DFT results

AgAl (space group No. 59), point defect Hᵢ (q = 0), biaxially strained by -1.2% in the (010) plane, cell of 32 atoms by DFT (PBE) -> maximum host-atom displacement 0.191 Å